Computed values

formula  space group  theory  volume per atom [Å^3/atom]
delafossite AgScO2  R-3m  r²SCAN  13.8
Al2(CN2)C  P-4m2, #115  r²SCAN  12.2
Ba2PbBi2  Immm  r²SCAN  39.4
Nb5Se2  I4/mmm, #139  r²SCAN  19.4
HfTa4B6  Cmmm  r²SCAN  10.8
Ba2AuIn5  Amm2  r²SCAN  30.1
Ga2TeS2  I41md  r²SCAN  26.1
YPd7As2  I4/mmm, #139  r²SCAN  16.9